According to DFT (r2SCAN), SrLa$_2$Mg$_9$ in R-3m, No. 166 has a volume of 28 Å³ per atom.
According to r2SCAN+U, CsTl$_2$NpBr$_8$ in P2/m, No. 10 has a states at the Fermi level of 0.17 per eV per atom.
According to DFT (r2SCAN), ZrCrP in I4/mmm, No. 139 has an electrons per atom (filled shells, Zr 4d) of 3.3, a band centre from the Fermi level (filled shells, Zr 4d) of -2.70 eV, an electrons per atom (filled shells, Cr 3d) of 5.1, a band centre from the Fermi level (filled shells, Cr 3d) of -2.47 eV, an electrons per atom (filled shells, P 3p) of 3.7 and a band centre from the Fermi level (filled shells, P 3p) of -4.78 eV.
At the DFT (r2SCAN) level, Sr$_{12}$InGa$_6$ in Im-3, No. 204 shows a formation energy of -0.3 eV per atom.
According to DFT (r2SCAN), Y4Ni2AlGe4 in C2/m has an elastic constant (C44) of 76.3 GPa, an elastic constant (C55) of 50.7 GPa, an elastic constant (C66) of 77.8 GPa, an elastic constant (C15) of -16.4 GPa, an elastic constant (C25) of 10.6 GPa and an elastic constant (C35) of 2.7 GPa.
According to DFT (r2SCAN), La$_6$RuPt$_3$ in P2$_1$/c, No. 14 has a resistivity times mean free path along worst axis of 51.0 ×10⁻¹⁶ Ω m².
According to hybrid DFT (HSE06), PbIn2I2Br2 in C2/m has a calculated least direct gap of 2.04 eV, a calculated band gap with spin-orbit coupling of 1.72 eV and a calculated least direct gap with spin-orbit coupling of 1.76 eV.
According to DFT (r2SCAN), Gd$_3$Zn$_{11}$ in Immm, No. 71 has an absorption of a small sphere in water (400 to 700 nm) of 16 μm²/μm³ and an absorption of a small sphere in water (700 to 1350 nm) of 4.5 μm²/μm³.
At the DFT (r2SCAN) level, Sr2RhPtAl4 in Amm2 shows a formation energy of -0.8 eV per atom.
According to DFT (r2SCAN), SrHgBe2F8 in C2/m has a calculated band gap of 4.1 eV.
According to DFT (r2SCAN), Sr$_2$InGa$_4$Al$_3$ in P-4m2, No. 115 has a formation energy of -0.4 eV per atom.
According to r2SCAN+rVV10, C10H4Cl8N2Zn in P42nm has a shear modulus of 6.4 GPa, a Young's modulus of 16.7 GPa, a Poisson ratio of 0.30, a density of 2.09 g/cm³, a hydrostatic bulk modulus of 12.9 GPa and a universal anisotropy index of 3.1.